First-principles data

P4/nmm PbClF(001) with a P-3m1 SrMg2Sb2(0001) overlayer was studied in r2SCAN+rVV10, where its work of separation equals 0.48 J/m², its shortest distance across equals 2.51 Å and its interface dipole equals -0.15 eV.